## Mg6AsP2Br3 in R32
PBE results
direction-averaged hole mass mh (harmonic mean): 0.551 m_e

## monoclinic Cd2HgZn2Se5 in Cm
PBE results
remark: doubtful: the gap is so narrow that the bands may be inverted
direction-averaged hole mass mh (harmonic mean): 0.090 m_e